Calculated properties

We ran DFT-r2SCAN on NbMnNiIr [Pmmm, no. 47] and found that its niobium electric field gradient (V$_{zz}$) is 2.40 ×10²¹ V/m², its asymmetry parameter η of the Nb EFG tensor is 0.22, its abs(C$_Q$) for Nb is 18.6 MHz, its highest ν$_{NQR}$(Nb) is 3.08 MHz, its manganese electric field gradient (V$_{zz}$) is -2.02 ×10²¹ V/m² and its asymmetry parameter η of the Mn EFG tensor is 0.09.

We ran DFT-r2SCAN on SrPd3O4 [Pm-3n] and found that its strontium electric field gradient (V$_{zz}$) is 0.00 ×10²¹ V/m², its oxygen electric field gradient (V$_{zz}$) is -14.4 ×10²¹ V/m², its asymmetry parameter η of the O EFG tensor is 0.00, its abs(C$_Q$) for O is 8.94 MHz and its highest ν$_{NQR}$(O) is 2.68 MHz.

When MgCoGa [Pmmm] is calculated with DFT-r2SCAN, the magnesium electric field gradient (V$_{zz}$) is 3.12 ×10²¹ V/m², the asymmetry parameter η of the Mg EFG tensor is 0.75, the abs(C$_Q$) for Mg is 15.0 MHz, the highest ν$_{NQR}$(Mg) is 4.14 MHz, the cobalt electric field gradient (V$_{zz}$) is 2.17 ×10²¹ V/m² and the asymmetry parameter η of the Co EFG tensor is 0.09.

When RaGa$_2$Sb$_2$O$_7$ [R32, no. 155] is calculated with DFT-r2SCAN, the antimony electric field gradient (V$_{zz}$) is -34.0 ×10²¹ V/m², the asymmetry parameter η of the Sb EFG tensor is 0.00, the abs(C$_Q$) for Sb is 446 MHz and the highest ν$_{NQR}$(Sb) is 134 MHz.

When CsOsWO6 [Imma] is calculated with DFT-r2SCAN, the cesium electric field gradient (V$_{zz}$) is 0.58 ×10²¹ V/m², the asymmetry parameter η of the Cs EFG tensor is 0.47, the abs(C$_Q$) for Cs is 0.048 MHz, the highest ν$_{NQR}$(Cs) is 0.010 MHz, the tungsten electric field gradient (V$_{zz}$) is 12.9 ×10²¹ V/m² and the asymmetry parameter η of the W EFG tensor is 0.76.

We ran DFT-r2SCAN on MnPd6Sn [P4/mmm] and found that its manganese electric field gradient (V$_{zz}$) is 0.19 ×10²¹ V/m², its asymmetry parameter η of the Mn EFG tensor is 0.00, its abs(C$_Q$) for Mn is 1.52 MHz, its highest ν$_{NQR}$(Mn) is 0.455 MHz, its tin electric field gradient (V$_{zz}$) is -0.95 ×10²¹ V/m² and its asymmetry parameter η of the Sn EFG tensor is 0.00.

We ran r2SCAN+rVV10 on TlInGe$_2$Cl$_8$ [P$\bar{1}$, no. 2] and found that its thallium electric field gradient (V$_{zz}$) is 9.35 ×10²¹ V/m², its asymmetry parameter η of the Tl EFG tensor is 0.75, its indium electric field gradient (V$_{zz}$) is -20.7 ×10²¹ V/m², its asymmetry parameter η of the In EFG tensor is 0.13, its abs(C$_Q$) for In is 387 MHz and its highest ν$_{NQR}$(In) is 64.4 MHz.

When HfSiAs [P4/nmm, no. 129] is calculated with DFT-r2SCAN, the arsenic electric field gradient (V$_{zz}$) is 6.85 ×10²¹ V/m², the asymmetry parameter η of the As EFG tensor is 0.00, the abs(C$_Q$) for As is 51.5 MHz and the highest ν$_{NQR}$(As) is 25.8 MHz.

We ran DFT-r2SCAN on Ag$_9$InAl$_2$ [P4/mmm, no. 123] and found that its aluminum electric field gradient (V$_{zz}$) is 0.11 ×10²¹ V/m², its asymmetry parameter η of the Al EFG tensor is 0.00, its abs(C$_Q$) for Al is 0.386 MHz and its highest ν$_{NQR}$(Al) is 0.116 MHz.

When Li$_3$Tl$_2$ [R$\bar{3}$m, no. 166] is calculated with DFT-r2SCAN, the thallium electric field gradient (V$_{zz}$) is -0.55 ×10²¹ V/m² and the asymmetry parameter η of the Tl EFG tensor is 0.00.

When CaZrIr$_4$ [F$\bar{4}$3m, no. 216] is calculated with DFT-r2SCAN, the calcium electric field gradient (V$_{zz}$) is 0.00 ×10²¹ V/m² and the zirconium electric field gradient (V$_{zz}$) is 0.00 ×10²¹ V/m².

When TaV$_2$Sn [P4/mmm, no. 123] is calculated with DFT-r2SCAN, the tantalum electric field gradient (V$_{zz}$) is -25.6 ×10²¹ V/m², the asymmetry parameter η of the Ta EFG tensor is 0.00, the abs(C$_Q$) for Ta is 1963 MHz, the highest ν$_{NQR}$(Ta) is 421 MHz, the vanadium electric field gradient (V$_{zz}$) is -6.07 ×10²¹ V/m² and the asymmetry parameter η of the V EFG tensor is 0.30.

When Y$_2$Ir$_4$Ga$_3$Ge [P$\bar{4}$m2, no. 115] is calculated with DFT-r2SCAN, the yttrium electric field gradient (V$_{zz}$) is 1.01 ×10²¹ V/m², the asymmetry parameter η of the Y EFG tensor is 0.43, the germanium electric field gradient (V$_{zz}$) is -1.13 ×10²¹ V/m², the asymmetry parameter η of the Ge EFG tensor is 0.00, the abs(C$_Q$) for Ge is 5.34 MHz and the highest ν$_{NQR}$(Ge) is 0.891 MHz.

We ran DFT-r2SCAN on Mg$_3$Pt$_4$Al [P4/mmm, no. 123] and found that its aluminum electric field gradient (V$_{zz}$) is -0.35 ×10²¹ V/m², its asymmetry parameter η of the Al EFG tensor is 0.00, its abs(C$_Q$) for Al is 1.24 MHz and its highest ν$_{NQR}$(Al) is 0.372 MHz.

We ran DFT-r2SCAN on Ti$_2$RhPt [C2/m, no. 12] and found that its titanium electric field gradient (V$_{zz}$) is 0.40 ×10²¹ V/m², its asymmetry parameter η of the Ti EFG tensor is 0.84, its abs(C$_Q$) for Ti is 2.42 MHz, its highest ν$_{NQR}$(Ti) is 0.479 MHz, its rhodium electric field gradient (V$_{zz}$) is 3.38 ×10²¹ V/m² and its asymmetry parameter η of the Rh EFG tensor is 0.12.

When Ag$_2$ZrF$_6$ [P4$_2$/mnm, no. 136] is calculated with DFT-r2SCAN, the silver electric field gradient (V$_{zz}$) is -3.09 ×10²¹ V/m², the asymmetry parameter η of the Ag EFG tensor is 0.89, the zirconium electric field gradient (V$_{zz}$) is 3.22 ×10²¹ V/m², the asymmetry parameter η of the Zr EFG tensor is 0.37, the abs(C$_Q$) for Zr is 13.7 MHz and the highest ν$_{NQR}$(Zr) is 4.00 MHz.

We ran DFT-r2SCAN on FeNiP$_4$ [P2/m, no. 10] and found that its iron electric field gradient (V$_{zz}$) is 8.42 ×10²¹ V/m², its asymmetry parameter η of the Fe EFG tensor is 0.84, its nickel electric field gradient (V$_{zz}$) is -2.44 ×10²¹ V/m², its asymmetry parameter η of the Ni EFG tensor is 0.63, its abs(C$_Q$) for Ni is 9.55 MHz and its highest ν$_{NQR}$(Ni) is 5.08 MHz.

When Ti$_4$Ge$_2$CO [P$\bar{3}$m1, no. 164] is calculated with DFT-r2SCAN, the germanium electric field gradient (V$_{zz}$) is -19.8 ×10²¹ V/m², the asymmetry parameter η of the Ge EFG tensor is 0.00, the abs(C$_Q$) for Ge is 93.7 MHz, the highest ν$_{NQR}$(Ge) is 15.6 MHz, the carbon electric field gradient (V$_{zz}$) is 0.21 ×10²¹ V/m² and the asymmetry parameter η of the C EFG tensor is 0.00.

We ran DFT-r2SCAN on La$_3$RuTl [P6$_3$/m, no. 176] and found that its lanthanum electric field gradient (V$_{zz}$) is 6.42 ×10²¹ V/m², its asymmetry parameter η of the La EFG tensor is 0.53, its abs(C$_Q$) for La is 32.0 MHz, its highest ν$_{NQR}$(La) is 6.65 MHz, its ruthenium electric field gradient (V$_{zz}$) is -17.0 ×10²¹ V/m² and its asymmetry parameter η of the Ru EFG tensor is 0.00.

We ran r2SCAN+rVV10 on TaNiTe$_2$ [P2$_1$/c, no. 14] and found that its nickel electric field gradient (V$_{zz}$) is 1.86 ×10²¹ V/m², its asymmetry parameter η of the Ni EFG tensor is 0.46, its abs(C$_Q$) for Ni is 7.29 MHz, its highest ν$_{NQR}$(Ni) is 3.77 MHz, its tantalum electric field gradient (V$_{zz}$) is 17.4 ×10²¹ V/m² and its asymmetry parameter η of the Ta EFG tensor is 0.18.

When stannite Cu$_2$CdSnS$_4$ [I$\bar{4}$2m, no. 121] is calculated with DFT-r2SCAN, the tin electric field gradient (V$_{zz}$) is -1.49 ×10²¹ V/m², the asymmetry parameter η of the Sn EFG tensor is 0.00, the sulfur electric field gradient (V$_{zz}$) is 10.3 ×10²¹ V/m², the asymmetry parameter η of the S EFG tensor is 0.24, the abs(C$_Q$) for S is 17.3 MHz and the highest ν$_{NQR}$(S) is 8.71 MHz.

When MnSAt [Pmmn] is calculated with r2SCAN+rVV10, the manganese electric field gradient (V$_{zz}$) is -1.01 ×10²¹ V/m², the asymmetry parameter η of the Mn EFG tensor is 0.53, the abs(C$_Q$) for Mn is 8.10 MHz, the highest ν$_{NQR}$(Mn) is 2.31 MHz, the sulfur electric field gradient (V$_{zz}$) is -4.45 ×10²¹ V/m² and the asymmetry parameter η of the S EFG tensor is 0.73.

We ran DFT-r2SCAN on TaRuRhGa [I$\bar{4}$m2, no. 119] and found that its tantalum electric field gradient (V$_{zz}$) is -2.48 ×10²¹ V/m², its asymmetry parameter η of the Ta EFG tensor is 0.00, its abs(C$_Q$) for Ta is 190 MHz, its highest ν$_{NQR}$(Ta) is 40.8 MHz, its ruthenium electric field gradient (V$_{zz}$) is 2.64 ×10²¹ V/m² and its asymmetry parameter η of the Ru EFG tensor is 0.00.

We ran DFT-r2SCAN on CoRh$_5$Ga$_4$ [P4/mmm, no. 123] and found that its cobalt electric field gradient (V$_{zz}$) is -7.36 ×10²¹ V/m², its asymmetry parameter η of the Co EFG tensor is 0.00, its abs(C$_Q$) for Co is 74.8 MHz and its highest ν$_{NQR}$(Co) is 16.0 MHz.

We ran DFT-r2SCAN on ScRhSn$_4$ [I4/mcm, no. 140] and found that its scandium electric field gradient (V$_{zz}$) is -2.42 ×10²¹ V/m², its asymmetry parameter η of the Sc EFG tensor is 0.00, its abs(C$_Q$) for Sc is 12.9 MHz, its highest ν$_{NQR}$(Sc) is 2.75 MHz, its tin electric field gradient (V$_{zz}$) is 13.8 ×10²¹ V/m² and its asymmetry parameter η of the Sn EFG tensor is 0.03.

We ran DFT-r2SCAN on Hf4Ni2SbAs [Pm] and found that its antimony electric field gradient (V$_{zz}$) is 2.14 ×10²¹ V/m², its asymmetry parameter η of the Sb EFG tensor is 0.07, its abs(C$_Q$) for Sb is 28.1 MHz, its highest ν$_{NQR}$(Sb) is 8.42 MHz, its arsenic electric field gradient (V$_{zz}$) is 2.26 ×10²¹ V/m² and its asymmetry parameter η of the As EFG tensor is 0.84.

We ran DFT-r2SCAN on Ag$_2$ZnGaS$_4$ [I$\bar{4}$, no. 82] and found that its zinc electric field gradient (V$_{zz}$) is -0.31 ×10²¹ V/m², its asymmetry parameter η of the Zn EFG tensor is 0.00, its abs(C$_Q$) for Zn is 0.910 MHz, its highest ν$_{NQR}$(Zn) is 0.273 MHz, its gallium electric field gradient (V$_{zz}$) is 0.17 ×10²¹ V/m² and its asymmetry parameter η of the Ga EFG tensor is 0.00.

When LiY3Si2O8F2 [C2/c] is calculated with DFT-r2SCAN, the lithium electric field gradient (V$_{zz}$) is 0.27 ×10²¹ V/m², the asymmetry parameter η of the Li EFG tensor is 0.09, the abs(C$_Q$) for Li is 0.264 MHz, the highest ν$_{NQR}$(Li) is 0.132 MHz, the silicon electric field gradient (V$_{zz}$) is 2.38 ×10²¹ V/m² and the asymmetry parameter η of the Si EFG tensor is 0.44.

When MoCoGa [I4mm] is calculated with DFT-r2SCAN, the molybdenum electric field gradient (V$_{zz}$) is 5.02 ×10²¹ V/m², the asymmetry parameter η of the Mo EFG tensor is 0.00, the abs(C$_Q$) for Mo is 2.67 MHz, the highest ν$_{NQR}$(Mo) is 0.801 MHz, the cobalt electric field gradient (V$_{zz}$) is -0.49 ×10²¹ V/m² and the asymmetry parameter η of the Co EFG tensor is 0.00.

When Tl$_4$Y$_3$BiS$_8$ [R$\bar{3}$m, no. 166] is calculated with r2SCAN+rVV10, the yttrium electric field gradient (V$_{zz}$) is 1.75 ×10²¹ V/m², the asymmetry parameter η of the Y EFG tensor is 0.37, the bismuth electric field gradient (V$_{zz}$) is -3.99 ×10²¹ V/m², the asymmetry parameter η of the Bi EFG tensor is 0.00, the abs(C$_Q$) for Bi is 40.8 MHz and the highest ν$_{NQR}$(Bi) is 6.79 MHz.

We ran DFT-r2SCAN on YFeIn$_4$ [Cmcm, no. 63] and found that its yttrium electric field gradient (V$_{zz}$) is 5.04 ×10²¹ V/m², its asymmetry parameter η of the Y EFG tensor is 0.12, its iron electric field gradient (V$_{zz}$) is -3.83 ×10²¹ V/m² and its asymmetry parameter η of the Fe EFG tensor is 0.64.

When HfZrNiP [P2$_1$/m, no. 11] is calculated with DFT-r2SCAN, the phosphorus electric field gradient (V$_{zz}$) is 1.05 ×10²¹ V/m² and the asymmetry parameter η of the P EFG tensor is 0.04.